DFT results

* substitutional Ga on the Si site near the interface of SiO2 on the polar faces of GaN, 2.0 Å from the Ga-face GaN (0001) interface (interface 1) into the amorphous SiO2, bonded to 4 O: HSE06 (remark: one site in one model; this method missed its lab check) transition level above valence band of GaN (0/-1) 0.95 eV, transition level below conduction band of GaN (0/-1) 2.26 eV, transition level above valence band of amorphous SiO2 (0/-1) 2.00 eV, transition level below conduction band of amorphous SiO2 (0/-1) 5.47 eV
* single hafnium adatom supported on monolayer SnS2 in the 1T phase: rev-vdW-DF2 (remark: the same calculation in r2SCAN+rVV10 missed its lab check on metal adatoms) adsorption energy from the free atom (negative if bound) -6.992 eV
* P on Si's site with added H near the interface of HfO2 on Si(001), 3.1 Å into the Si from interface 1, the upper (001) face of Si against HfO2: TASK (remark: one site in one model; shallow levels aren't counted; its depth differs with its charge) stable charge across the gap of Si 2 e
* RuSi (Pm-3m), under a constant hydrostatic pressure of 4 GPa, in shear on (110) along [001], other stresses relaxed, stress and strain counted from the hydrostatic state: r²SCAN (remark: past the first instability in r2SCAN) strain normal to the plane (at 14% shear strain) 2.0 %, strain normal to the plane (at 17.5% shear strain) 3.2 %, strain normal to the plane (at 21% shear strain) 4.5 %, strain normal to the plane (at 24.5% shear strain) 5.9 %, strain normal to the plane (at 28% shear strain) 7.3 %, strain normal to the plane (at 31.5% shear strain) 8.6 %
* outdiffusion of fluorine at the IrSi(011) surface with Si termination, b < a < c, 1.3 F/nm², deeper (2.15–4.3 Å) to shallower (≤ 2.15 Å) most stable site: r²SCAN+rVV10 + harmonic transition-state theory on rescaled rev-vdW-DF2 geometries and vibrations (remark: not checked against measurements; a whole plane shifted sideways, so it may depend on the slab's size) log10 of the rate constant in s⁻¹ (200 °C) 7.8, log10 of the rate constant in s⁻¹ (300 °C) 8.7, log10 of the rate constant in s⁻¹ (400 °C) 9.3
* ordered GeSe0.25S0.75 (P-1, no. 2), molybdenum substituting for germanium, atomically ordered alloy, substitution at the 2i Wyckoff site, 3 neighbouring S atoms, average site–S distance 2.44 Å: HSE06 zero phonon line (electron capture at charge +1) 0.86 eV, relaxation energy (electron capture at charge +1) 0.23 eV, mean phonon energy (electron capture at charge +1) 26 meV, lower bound on the Huang Rhys factor (electron capture at charge +1) 8.9, classical barrier to nonradiative capture (electron capture at charge +1) 0.42 eV, emission peak if radiative (electron capture at charge +1) 0.63 eV
* bare, unpassivated (001) surface of the monoclinic polymorph of HfO2, Cl atom (bonded to Hf, and to Hf of the surface; one of 2 alike) of intact adsorbed HfCl4, coverage 0.95 × 10¹⁴ cm⁻²: r²SCAN+rVV10 (remark: the surface is metastable, as it has a lower form; partly dissociated, with a bond stretched by over 18%; a bond of the surface opens) bond length Cl-Hf 2.58 Å, bond length Cl-Hf (to the surface) 2.57 Å, height above the adsorbate-free surface's top heavy atom 1.9 Å
* non-crystalline In-Zn oxide of metal composition In:Zn = 5:1, O atom (bonded to 3 In and 1 Zn; 3.21 Å from the defect) at an O vacancy with one H 2.1 Å away (charge -1; as H on metal; the missing O was bonded to 3 In; the metals nearest to the vacant site are In at 1.7 Å, In at 1.8 Å, In at 2.2 Å, In at 3.6 Å and In at 3.9 Å): LAK on r²SCAN geometries (remark: such values missed their lab check; a learned potential made the glass; the structure isn't a minimum in HSE06; metals trap two of the electrons, and in HSE06 such forms are almost never as stable as charge +1) quadrupole coupling C_Q of ¹⁷O 1.53 MHz
* the aqueous cleavage of the Mo-O bond of MoO2(OH)-OMoO2OH (a cluster model of MoO3) by HF, 6 further explicit waters, etchant at 1 mol/L, a path on which the metal first binds the new group: r²SCAN-D4/SMD//B3LYP-D4 (remark: this method missed its lab check; the change with temperature is unreliable; the metal has fewer neighbors than in many solids, so may react far more easily than its film; the metal may hold too few waters; ωB97M-V's barriers on metals are below measured ones; forms with a further bridge, which can be much lower, were left out) log10 of the Eyring rate per bond in s⁻¹ (80 °C, 1 mol/L of etchant) 7.0
* CuAu-ordered GaAlAs2 (P-4m2), Ge on Ga's site, an ordered alloy: DD-RSH-CAM (remark: a lower state may be missing; a charge may not be stable; a further charge may be stable; this method missed its lab check) lowest stable charge -1 e
* c-BN, defect pair of magnesium substituting for boron and sulfur substituting for nitrogen, charge state 0: r²SCAN (remark: such values missed their lab check, which had only other elements) initial-state B 1s binding-energy shift from the perfect crystal (mean over 3 atoms 2.4 Å from the defect's centre) -0.07 eV, initial-state B 1s binding-energy shift from the perfect crystal (mean over 2 atoms 2.7 Å from the defect's centre) -0.21 eV, initial-state B 1s binding-energy shift from the perfect crystal (mean over 3 atoms 3.0 Å from the defect's centre) 0.13 eV
* wurtzite AlN, iron substituting for aluminum, charge 0, spin 5/2, about C3v symmetry, nucleus: N with 4 Al at 1.89 to 1.90 Å, 3.07 Å from the atom with the most spin: r²SCAN on HSE06 geometries (remark: in a test radical the isotropic part was over 25% off the all-electron value) isotropic ¹⁴N hyperfine coupling a 0.19 MHz, axial ¹⁴N hyperfine coupling b (A∥ = a + 2b) 0.25 MHz